DFT results

rev-vdW-DF2 on r²SCAN+rVV10 geometries predicts that the reaction Si-Si + HCl → Si-Cl + H-Si of one molecule with one Si-Si bond in amorphous hydrogenated silicon with 10 at.% hydrogen content (simulated as H$_{12}$Si$_{108}$) (at one 2.33 Å bond picked for a low transition state, with the attacked Si bonded to 4 Si, and the leaving Si to 4 Si at angles of 89°, 111° and 134° to the bond) (remark: the same calculation in r2SCAN+rVV10 missed its lab check on reaction energies; a learned potential made the glass; some cells of the glass have a lower form) has a reaction energy ΔE referenced to the isolated molecule and the bare glass, negative if favorable of -0.29 eV.
RPBE//r²SCAN+rVV10 predicts that the ligand transfer F* + AlCl(CH3)2 → CH3* + AlFCl(CH3), which hands CH3 to a top In atom (originally bonded to 3 O and 3 F; already with 2 CH3 in place of as many F; already 2.7 Å from its original site) on fluorinated bixbyite In2O3(111), with 3.4 F per nm² (1.78 nm² cell) (remark: not checked against measurements; other bonds change too) has a reaction energy at infinite separation of both reactants and products of -0.13 eV, an energy change from the separated reactants to the products as adsorbed, desorption not included of -1.10 eV and a desorption energy of the product molecule of 0.97 eV.
optB88-vdW//rev-vdW-DF2 gives the reaction Sc(CH3C(O)CHC(CH2)O)(acac)2* → Sc(acac)2* + CH3C(O)CHC(CH2)O* on Sc/Si-terminated ScSi(010) (axes c < a < b) (acac: acetylacetonate) (remark: this method puts whole depositions too far uphill) a surface reaction energy ΔE, each adsorbate in its own cell of -0.93 eV.
optB88-vdW//rev-vdW-DF2 predicts that the reaction Si2H6* → SiH3SiH2* + H* on Rh(211) precovered with 1.7 acac per nm² (1.78 nm² cell, acac: acetylacetonate) (remark: not checked against measurements; it may split as it lands) has a surface reaction energy ΔE, each adsorbate in its own cell of -1.79 eV.
rev-vdW-DF2 gives the reaction Hf(CH3)2Cp2* → Hf(CH3)Cp2* + CH3* on Hf/N-terminated HfN(100) (remark: this method puts whole depositions too far uphill; an adsorbed state has a lower form, perhaps behind a barrier) a surface reaction energy ΔE, each adsorbate in its own cell of -0.79 eV.
r²SCAN+rVV10 predicts that the reaction Zn-O-H* + InMe3 → Zn-O-InMe2* + CH4 (next cycle's ligand exchange; following O-H* + ZnMe2 → O-ZnMe* + CH4 and then O-ZnMe* + H2O → O-Zn(OH)* + CH4; the grafted Zn is bonded to one O and one OH of the surface) on α-cristobalite SiO$_{2}$(101) with a single-silanol density of 4.9 nm⁻² (1.63 nm² cell) (remark: not checked against measurements; other bonds change too) has an energy of reaction ΔE$_{r}$ (reactants and products both separated) of -1.72 eV, a net energy change for adsorption plus surface reaction, starting from separated reactants and excluding product desorption of -1.85 eV and a desorption energy of the gaseous byproduct of 0.13 eV.
r²SCAN+rVV10//rev-vdW-DF2 gives the reaction CHNH2* → CHNH* + H* on Al/Ru-terminated RuAl(110) (remark: not checked against measurements; the slab's lower magnetic state isn't used) a surface reaction energy ΔE, each adsorbate in its own cell of -0.81 eV.
optB88-vdW//rev-vdW-DF2 gives the surface reaction SiCl$_{2}$OCH(CH$_{3}$)$_{2}$_ads → SiClOCH(CH$_{3}$)$_{2}$_ads + Cl_ads on Ti$_{5}$Si$_{3}$(0001), Si/Ti termination (remark: not checked against measurements; the program warned about an electronic state) a surface reaction energy ΔE, each adsorbate in its own cell of -1.39 eV.
RPBE//rev-vdW-DF2 predicts that the elementary step SiI$_{3}$OCH$_{3}$(ad) → CH$_{3}$O(ad) + SiI$_{3}$(ad) on HfSi(210) terminated by Si atoms (axis order b < c < a) (remark: not checked against measurements; an adsorbate has partly split) has a surface reaction energy ΔE, each adsorbate in its own cell of -0.57 eV.
r²SCAN+rVV10//rev-vdW-DF2 predicts that the reaction Rh(CH$_{2}$CHCH$_{2}$)(CO)$_{2}$* → Rh(CH$_{2}$CHCH$_{2}$)(CO)* + CO* on Al/Rh-terminated RhAl(110) precovered with 4.0 Al(CH$_{3}$) per nm² (1.01 nm² cell) (remark: this method puts whole depositions too far uphill; an adsorbed state may be short-lived) has a surface reaction energy ΔE, each adsorbate in its own cell of -0.80 eV.
RPBE//r²SCAN+rVV10 gives the reaction Ge-H* + Ti(NMe2)4 → Ge-Ti(NMe2)3* + HNMe2 (ligand exchange on a hydrogen-ended surface) on Ge(111):H with one H bonded to each outermost Ge (1.25 nm² cell) (remark: not checked against measurements) an E$_{rxn}$ (separated products vs. separated reactants) of 0.47 eV.
PBE0-D3(BJ) on r²SCAN+rVV10 geometries predicts that the reaction Te-O + HF → Te-F + H-O of one molecule with one Te-O bond in glassy TeO$_{2}$ (lowest found in a search over such bonds) (remark: the same calculation in r2SCAN+rVV10 missed its lab check on reaction energies; a learned potential made the glass; the attacked bond doesn't fully break) has a reaction energy ΔE referenced to the isolated molecule and the bare glass, negative if favorable of -1.10 eV.
optB88-vdW//rev-vdW-DF2 predicts that the dissociation of adsorbed H$_{2}$O into adsorbed OH and H on Cl-precovered Ir(111) (7.8 Cl atoms per nm²) (1.03 nm² cell) (remark: not checked against measurements; the layer rearranges into a higher form than its reference, and a lower one may exist; the search may have missed a lower arrangement of the layer) has a surface reaction energy ΔE, each adsorbate in its own cell of 1.12 eV.
RPBE//rev-vdW-DF2 gives MoO(OH)Cl$_{2}$* + H* → MoOCl$_{2}$* + H$_{2}$O* on Mo/Si-terminated tetragonal MoSi$_{2}$(110) (remark: this method puts whole depositions too far uphill) a surface reaction energy ΔE, each adsorbate in its own cell of 0.39 eV.
rev-vdW-DF2 gives the reaction Ru(Me-amd)2(CO)2* + O* → Ru(Me-amd)(CO)2* + CH3NC(CH3)(O)NCH3* on Ru(0001) (Me-amd: N,N'-dimethylacetamidinate) (remark: this method puts whole depositions too far uphill; a ligand is bound by another atom than usual) a surface reaction energy ΔE, each adsorbate in its own cell of 0.58 eV.
optB88-vdW//rev-vdW-DF2 gives CH$_{3}$NH$_{2}$_ads → CH$_{2}$NH$_{2}$_ads + H_ads on silicon-terminated Mo$_{5}$Si$_{3}$(110) (remark: not checked against measurements) a surface reaction energy ΔE, each adsorbate in its own cell of -0.15 eV.
optB88-vdW//rev-vdW-DF2 predicts that the reaction NiCl* → Ni* + Cl* on Ni/Si-terminated NiSi(010) (axes b < a < c) (remark: this method puts whole depositions too far uphill) has a surface reaction energy ΔE, each adsorbate in its own cell of -0.16 eV.
r²SCAN+rVV10//rev-vdW-DF2 predicts that on Pt(111), the step Pt(cyclo-CCHCHCHCH)(a) → Pt(a) + cyclo-CCHCHCHCH(a) (remark: this method puts whole depositions too far uphill; an adsorbate's ring lies on the surface, and has nearly left its metal) has a surface reaction energy ΔE, each adsorbate in its own cell of 0.54 eV.
rev-vdW-DF2//r²SCAN+rVV10 predicts that the ligand transfer O* + NbCl5 → O-NbCl4* + Cl*, which hands Cl to a top Al atom (originally bonded to 3 O) on bare amorphous Al$_{2}$O$_{3}$ surface (1.11 nm² cell) (remark: not checked against measurements; one patch of a glass that a learned potential made) has a reaction energy from the separated reactants to the product of -2.06 eV.
HSE06-D3(BJ)//r²SCAN+rVV10 with a ωB97M-V cluster correction predicts that the etch step (*N)2(*NH)SiF + CH3F(g) → (*N)2SiF2 + *NH(CH3) (CH3F breaking the Si-N back bond (to *NH)) on (0001) face of beta-Si$_{3}$N$_{4}$ bearing 6.0 fluorine atoms and 6.0 NH groups per square nanometer (1.50 nm² cell) (remark: not checked against measurements; the path runs on past a lower adduct) has a reaction energy from separated reactants to product of 2.03 eV.
r²SCAN+rVV10 predicts that the etch step *TaO + *Cl → TaOCl(g) (the Ta is an adatom, and takes Cl from the terrace) on Ta(110) with its terrace covered by 0.8 Cl per nm² (1.23 nm² cell) (remark: not checked against measurements; the open-shell product is less sure) has a reaction energy including product desorption of 6.44 eV and a desorption energy of the product molecule of 6.40 eV.
r²SCAN+rVV10 predicts that the etch step (*As)2(*AsBr)GaBr → the surface without it + GaBr(g) (GaBr leaving; once the site has reacted with 1 Br2) on clean GaAs(110) surface (1.35 nm² cell) (remark: not checked against measurements) has a ΔE$_{rxn}$ (to separated products) of 2.73 eV and a desorption energy E$_{des}$ of the volatile product of 1.20 eV.
rev-vdW-DF2 on r²SCAN+rVV10 geometries gives the reaction Si-O + HCl → Si-Cl + H-O of one molecule with one Si-O bond in amorphous HfSiO4 (lowest found in a search over such bonds) (remark: the same calculation in r2SCAN+rVV10 missed its lab check on reaction energies; a learned potential made the glass; the search is unsure in glasses with a metal; the attacked bond doesn't fully break) a reaction energy ΔE referenced to the isolated molecule and the bare glass, negative if favorable of -0.48 eV.
HSE06-D3(BJ)//r²SCAN+rVV10 predicts that the etch step *PH2 + *PH → *P + PH3(g) (PH3 forming from PH2 and a neighbouring PH; once the site has reacted with 3 HCl) on clean InP(110) (1.47 nm² cell) (remark: not checked against measurements; other bonds change too; the initial surface may have a lower form; the reference surface relaxed to a lower form) has an E$_{rxn}$ to the separated products, best site found of 1.13 eV.
rev-vdW-DF2 gives the reaction CH3CCHC(CH2)O* → CH2CCHC(CH2)O* + H* on Al/Cu-terminated η2-CuAl(001) (axes b < c < a) (remark: not checked against measurements) a surface reaction energy ΔE, each adsorbate in its own cell of 0.37 eV.
r²SCAN on r²SCAN+rVV10 geometries predicts that the reaction P=O + HCl → P(Cl)-OH of one molecule with one P=O bond in P-doped amorphous SiO2 (PSG) with eight Si atoms for every P atom (simulation cell Si$_{32}$P$_{4}$O$_{74}$) (mean over 3 typical bonds) (remark: the same calculation in r2SCAN+rVV10 missed its lab check on reaction energies; the glass is a bond-switching model; many such bonds gave no path) has a reaction energy ΔE referenced to the isolated molecule and the bare glass, negative if favorable of 1.12 eV.
RPBE//rev-vdW-DF2 gives the dissociation of adsorbed CH$_{3}$C(CH$_{3}$)NCCH$_{3}$ into adsorbed CH$_{3}$C(CH$_{3}$)N and CH$_{3}$C on the Al-terminated Ni$_{2}$Al$_{3}$(10$\bar{1}$1) surface (remark: not checked against measurements) a surface reaction energy ΔE, each adsorbate in its own cell of -1.35 eV.
RPBE//r²SCAN+rVV10 gives the reaction F* + H* → HF(g) (recombinative desorption) at two top atoms that face each other across a trough (Ge-F and Sn-H) on otherwise H-covered Ge(110) (1.36 nm² cell) (remark: not checked against measurements) a ΔE$_{rxn}$ (separated products) of 1.10 eV, a reaction energy ΔE before by-product desorption, products adsorbed of 0.94 eV and a desorption energy E$_{des}$ (gaseous product) of 0.16 eV.
RPBE//rev-vdW-DF2 predicts that the reaction Co(CH3N(CH2)CH2CH2N(CH3)CH3)* → Co* + CH3N(CH2)CH2CH2N(CH3)CH3* on Al/Co-terminated CoAl(110) precovered with 4.4 AlCl per nm² (0.91 nm² cell) (remark: this method puts whole depositions too far uphill) has a surface reaction energy ΔE, each adsorbate in its own cell of 0.06 eV.
r²SCAN+rVV10//rev-vdW-DF2 gives the reaction CH3NCH* → CH2NCH* + H* on Si-terminated IrSi(011) (axes b < a < c) precovered with 7.6 Si per nm² (1.57 nm² cell) (remark: not checked against measurements) a surface reaction energy ΔE, each adsorbate in its own cell of 0.33 eV.
optB88-vdW//rev-vdW-DF2 gives NH$_{2}$* → NH* + H* on a RuSi(110) slab (CsCl type, Ru/Si-terminated) with a preadsorbed Si coverage of 14.4 nm⁻² (0.97 nm² cell) (remark: not checked against measurements; the surface itself rearranges) a surface reaction energy ΔE, each adsorbate in its own cell of -0.39 eV.
RPBE//rev-vdW-DF2 predicts that the reaction ZrCl4* + SiCl3* → ZrCl3* + SiCl4* on Si-terminated ZrSi2(021) (axes c < a < b) (remark: this method puts whole depositions too far uphill) has a surface reaction energy ΔE, each adsorbate in its own cell of 0.33 eV.